Calculated properties

C₂₁H₁₃CdNO₄ (P-1) was studied in r2SCAN+rVV10, where its mean N Bader volume equals 13.0 Å^3, its mean H Bader volume equals 6.3 Å^3, its mean Cd Bader volume equals 15.0 Å^3, its mean C Bader volume equals 10.2 Å^3 and its mean O Bader volume equals 15.7 Å^3.

Ba₃ZrRuO₇ (I4mm) was studied in r2SCAN meta-GGA, where its mean Ba Bader volume equals 22.9 Å^3, its mean Zr Bader volume equals 9.7 Å^3, its mean Ru Bader volume equals 10.8 Å^3 and its mean O Bader volume equals 13.4 Å^3.

Rb₂TlUTe₄ (P2/m) was studied in r2SCAN+rVV10, where its mean Rb Bader volume equals 30.6 Å^3, its mean Tl Bader volume equals 29.6 Å^3, its mean U Bader volume equals 23.1 Å^3 and its mean Te Bader volume equals 49.2 Å^3.

Within r2SCAN meta-GGA, Ca₃PtN (Pnma) is found to have a mean Ca Bader volume of 14.2 Å^3, a mean Pt Bader volume of 43.7 Å^3 and a mean N Bader volume of 19.8 Å^3.

Within r2SCAN meta-GGA, CaAg2Zn4 (I4/mmm) is found to have a mean Ca Bader volume of 13.8 Å^3, a mean Ag Bader volume of 19.5 Å^3 and a mean Zn Bader volume of 17.2 Å^3.

Within r2SCAN+rVV10, K₂RuONI₅ (Pnma) is found to have a mean K Bader volume of 23.6 Å^3, a mean Ru Bader volume of 15.2 Å^3, a mean O Bader volume of 15.8 Å^3, a mean N Bader volume of 11.1 Å^3 and a mean I Bader volume of 47.3 Å^3.

Ba₄Ir₆O₁₉ (I23) was studied in r2SCAN meta-GGA, where its mean Ba Bader volume equals 24.6 Å^3, its mean Ir Bader volume equals 11.2 Å^3 and its mean O Bader volume equals 13.1 Å^3.

Zr₃GeC (Cmcm) was studied in r2SCAN meta-GGA, where its mean Zr Bader volume equals 15.6 Å^3, its mean Ge Bader volume equals 25.7 Å^3 and its mean C Bader volume equals 15.1 Å^3.

KGaSiO₄ (P31c) was studied in r2SCAN meta-GGA, where its mean K Bader volume equals 19.7 Å^3, its mean Ga Bader volume equals 8.7 Å^3, its mean Si Bader volume equals 2.8 Å^3 and its mean O Bader volume equals 17.4 Å^3.

Within r2SCAN meta-GGA, Ni₂GaGe (P2₁) is found to have a mean Ni Bader volume of 11.8 Å^3, a mean Ga Bader volume of 12.1 Å^3 and a mean Ge Bader volume of 13.8 Å^3.

hexagonal LaCl₃ was studied in r2SCAN+rVV10, where its mean La Bader volume equals 19.5 Å^3 and its mean Cl Bader volume equals 27.5 Å^3.

Within r2SCAN meta-GGA, MnRhCu₁₄ (Amm2) is found to have a mean Mn Bader volume of 10.6 Å^3, a mean Rh Bader volume of 15.9 Å^3 and a mean Cu Bader volume of 11.6 Å^3.

Ba₃TiNb₄O₁₅ (Pc) was studied in r2SCAN meta-GGA, where its mean Ba Bader volume equals 22.5 Å^3, its mean Ti Bader volume equals 7.1 Å^3, its mean Nb Bader volume equals 9.1 Å^3 and its mean O Bader volume equals 13.9 Å^3.

Within r2SCAN meta-GGA, ScHfCo₂ (Fm-3m) is found to have a mean Sc Bader volume of 10.2 Å^3, a mean Hf Bader volume of 14.7 Å^3 and a mean Co Bader volume of 18.7 Å^3.

Within r2SCAN meta-GGA, Lu5In3 (P63/mcm) is found to have a mean Lu Bader volume of 20.2 Å^3 and a mean In Bader volume of 37.9 Å^3.

Within r2SCAN+rVV10, InHfTe₂ (P-3m1) is found to have a mean In Bader volume of 30.4 Å^3, a mean Hf Bader volume of 15.3 Å^3 and a mean Te Bader volume of 35.9 Å^3.